When TiNbRu2 (Pm-3m) is calculated with DFT (r2SCAN), the modulus of elasticity in shear is 82 GPa and the Young's modulus is 222 GPa.
We ran r²SCAN+U on CuPtO3 (C2/m) and found that its modulus of elasticity in shear is 67 GPa and its Young's modulus is 180 GPa.
We ran DFT (r2SCAN) on CsPuO4 (P21/c) and found that its modulus of elasticity in shear is 23 GPa and its Young's modulus is 59 GPa.
We ran DFT (r2SCAN) on BeGa2O4 (Pnma) and found that its modulus of elasticity in shear is 62 GPa and its Young's modulus is 158 GPa.
When Cs2MgTiSi2 (P-4m2) is calculated with DFT (r2SCAN), the modulus of elasticity in shear is 15 GPa and the Young's modulus is 35 GPa.
We ran DFT (r2SCAN) on Ca4MgIr (F-43m) and found that its modulus of elasticity in shear is 15 GPa and its Young's modulus is 39 GPa.
When La7Mo7O30 (P-1) is calculated with r²SCAN+U, the modulus of elasticity in shear is 56 GPa and the Young's modulus is 144 GPa.
When TiW (Cmmm) is calculated with DFT (r2SCAN), the modulus of elasticity in shear is 66 GPa and the Young's modulus is 178 GPa.
We ran DFT (PBEsol) on Ti5PS4 (P-6m2) and found that its modulus of elasticity in shear is 112 GPa and its Young's modulus is 271 GPa.
When BaThIr4Ge4 (P4/mmm) is calculated with DFT (r2SCAN), the modulus of elasticity in shear is 71 GPa and the Young's modulus is 175 GPa.
We ran r²SCAN+rVV10 on NaInSnP2 (R3m) and found that its modulus of elasticity in shear is 27 GPa and its Young's modulus is 66 GPa.
We ran DFT (r2SCAN) on Dy2MgSi2 (P4/mbm) and found that its modulus of elasticity in shear is 65 GPa and its Young's modulus is 155 GPa.
We ran DFT (r2SCAN) on BaBi6O (P-3m1) and found that its modulus of elasticity in shear is 9 GPa and its Young's modulus is 25 GPa.
We ran r²SCAN+rVV10 on Zn4Ge3Se10 (I-42d) and found that its modulus of elasticity in shear is 23 GPa and its Young's modulus is 58 GPa.
When Ag4ZnP12 (P21/c) is calculated with DFT (r2SCAN), the modulus of elasticity in shear is 32 GPa and the Young's modulus is 82 GPa.
We ran r²SCAN+rVV10 on Rb2NaIn3Te6 (P-3m1) and found that its modulus of elasticity in shear is 17 GPa and its Young's modulus is 44 GPa.